PBEsol predicts that Ag2LuGaSe4 (I-4) has a bulk modulus K of 56 GPa.
PET-OMAD-S (machine-learned potential) predicts that In2Ga2As3Sb (R3m) has a bulk modulus K of 53 GPa.
PBEsol gives Ag2Al2S3O (Pc) a bulk modulus K of 59 GPa.
PBEsol predicts that WIn2PO8 (Cmmm) has a bulk modulus K of 200 GPa.
SevenNet-0+D3(BJ) (machine-learned potential) predicts that Bi4SeTe5 (C2/m) has a bulk modulus K of 39 GPa.
r²SCAN gives Al2STe2 (Imm2) a bulk modulus K of 26 GPa.
HSE06 predicts that HfNb3C4 (Cmmm) has a bulk modulus K of 310 GPa.
PET-OMat-S (machine-learned potential) gives HgGa2PbBr4 (C2/m) a bulk modulus K of 8 GPa.
HSE06 predicts that Nb8AsP7 (Cmm2) has a bulk modulus K of 206 GPa.
PBEsol gives Cs4SiCN4 (C2/m) a bulk modulus K of 23 GPa.
HSE06 gives Sc4PN3 (Pm-3m) a bulk modulus K of 163 GPa.
SOGGA11 predicts that Cs2Sn2PSb (P3m1) has a bulk modulus K of 16 GPa.
PET-OMAD-S (machine-learned potential) predicts that Hf3GeO8 (P-43m) has a bulk modulus K of 240 GPa.
PET-OMat-S (machine-learned potential) gives LaAgAlSi2 (I4mm) a bulk modulus K of 81 GPa.
PBEsol gives In4AlN5 (I-4m2) a bulk modulus K of 147 GPa.
r²SCAN predicts that CaMg3 (P63/mmc) has a bulk modulus K of 32 GPa.
PBEsol gives Cu2Al3 (P-3m1) a bulk modulus K of 112 GPa.
PBEsol predicts that Ti6InSi (P-6m2) has a bulk modulus K of 130 GPa.
PBEsol predicts that Ga4In2N4SbP (Cm) has a bulk modulus K of 109 GPa.
EAM (force field) predicts that ZrTi2Mo (P4/mmm) (remark: doubtful: it relaxed to a cell whose proportions differ from the given one's by over 8%) has a bulk modulus K of 146 GPa.
HSE06+D3(BJ) predicts that Sc2SiGeSe6 (R3) has a bulk modulus K of 38 GPa.
HSE06 gives LaRu2GeP (I4mm) a bulk modulus K of 135 GPa.
PET-MAD-S 1.6 (machine-learned potential) gives Ir2PtCu2Al3 (Cmm2) a bulk modulus K of 189 GPa.
PBEsol gives KZn2AlS4 (I-42m) a bulk modulus K of 49 GPa.
PET-MAD-S 1.6 (machine-learned potential) gives Cd2Hg2ZnTe5 (Cm) a bulk modulus K of 40 GPa.
PBEsol predicts that CsRbBr2F2 (I4mm) has a bulk modulus K of 20 GPa.
SevenNet-0 (machine-learned potential) predicts that YSc3C2S2 (P3m1) has a bulk modulus K of 113 GPa.
MACE-MPA-0 (machine-learned potential) predicts that Cd2Si2PSb2As (C2) has a bulk modulus K of 52 GPa.
PBEsol gives V6MoRh (Cmmm) a bulk modulus K of 228 GPa.
SevenNet-0+D3(BJ) (machine-learned potential) gives Ag2CdSiSe2Te2 (C2) a bulk modulus K of 35 GPa.
PBEsol gives Ti2HfSn (Cmcm) a bulk modulus K of 122 GPa.
PBEsol gives Hf2CSb (P63/mmc) a bulk modulus K of 154 GPa.